N$_{6}$W$_{5}$Zr (P-31m)
functional: r²SCAN
formation energy: -0.47 eV/atom

HfSi2C3 (P3m1)
functional: r²SCAN+rVV10
formation energy: 0.41 eV/atom

ordered Hg$_{0.5}$Zn$_{0.5}$Se (P3m1)
functional: PBEsol
formation energy: -0.40 eV/atom

S$_{2}$Se$_{2}$WZr (P3m1)
functional: LDA
remark: doubtful: it includes the strain energy of another functional's geometry
formation energy: -1.01 eV/atom

CuW (R-3m)
functional: PBEsol
formation energy: 0.42 eV/atom

ThCu2Sn2 (P4/nmm)
functional: PBEsol
formation energy: -0.39 eV/atom

Ti3WCo8 (R3m)
functional: PET-OMat-S (machine-learned potential)
formation energy: -0.22 eV/atom

NbS$_{5}$Ta (P2$_{1}$/m)
functional: PBE
formation energy: -0.77 eV/atom

In8Se5S3 (P3m1)
functional: MACE-MPA-0+D3(BJ) (machine-learned potential)
formation energy: -0.53 eV/atom

CGePb$_{6}$ (Cm)
functional: PET-OMat-S (machine-learned potential)
formation energy: 0.44 eV/atom

In3GaS4 (P3m1)
functional: PBE+D3(BJ)
formation energy: -0.60 eV/atom

ordered K$_{0.5}$Li$_{0.5}$TaO$_{3}$ (Pmm2)
functional: LAK
remark: doubtful: it includes the strain energy of another functional's geometry
formation energy: -3.01 eV/atom

ordered Ta$_{0.5}$Nb$_{0.5}$W (C2/m), C2/m order with 67% unlike pairs
functional: PET-MAD-S 1.6 (machine-learned potential)
formation energy: -0.05 eV/atom

C$_{6}$MnNi$_{20}$Sc$_{2}$ (Fm-3m)
functional: PBE
formation energy: -0.03 eV/atom

W2MoSi6 (I4/mmm)
functional: PBEsol
formation energy: -0.50 eV/atom

ordered Ga$_{0.5}$In$_{0.5}$N (Cm)
functional: r²SCAN
remark: doubtful: it includes the strain energy of another functional's geometry
formation energy: -0.30 eV/atom

CuO$_{2}$Sn (P4/nmm)
functional: LDA
remark: doubtful: it includes the strain energy of another functional's geometry
formation energy: -1.10 eV/atom

Al$_{6}$As (R-3m)
functional: PET-OMAD-S (machine-learned potential)
formation energy: 0.21 eV/atom

quartz-type BPO4 (P3121)
functional: SevenNet-0 (machine-learned potential)
formation energy: -2.31 eV/atom

CdMg$_{6}$S$_{7}$ (R-3m)
functional: MACE-MPA-0 (machine-learned potential)
formation energy: -1.29 eV/atom

Mn$_{5}$O$_{8}$Zn (F-43m)
functional: PBE+U
formation energy: -1.94 eV/atom

CsKMnF4 (I4mm)
functional: r²SCAN
remark: doubtful: it includes the strain energy of another functional's geometry
formation energy: -2.98 eV/atom

TiMoS2Se2 (P3m1)
functional: r²SCAN+rVV10
remark: doubtful: it includes the strain energy of another functional's geometry
formation energy: -1.07 eV/atom

CdMnS$_{2}$Sb$_{2}$ (Pm)
functional: LDA
formation energy: -0.25 eV/atom

GeSiTaTi (Pmm2)
functional: RPBE
remark: doubtful: it includes the strain energy of another functional's geometry
formation energy: -0.28 eV/atom

TaMoSe4, sheet
functional: PBEsol
remark: doubtful: it includes the strain energy of another functional's geometry
formation energy: -0.73 eV/atom

α-F$_{2}$Pb (Pnma)
functional: PET-MAD-S 1.6 (machine-learned potential)
formation energy: -2.59 eV/atom
experiment: formation enthalpy -664 kJ/mol (orthorhombic)

C$_{6}$NbTa$_{5}$ (P-3m1)
functional: PBE
formation energy: -0.65 eV/atom

Ge2NbAsTe5 (P3m1)
functional: r²SCAN+rVV10
remark: doubtful: it includes the strain energy of another functional's geometry
formation energy: -0.07 eV/atom

C$_{3}$PbSi$_{2}$ (I-4m2)
functional: LDA
formation energy: 0.43 eV/atom

Heusler AlFe$_{2}$V
functional: r²SCAN
remark: doubtful: it includes the strain energy of another functional's geometry
formation energy: -0.28 eV/atom

W2PtSi3 (Cm)
functional: WC
remark: doubtful: it includes the strain energy of another functional's geometry
formation energy: -0.17 eV/atom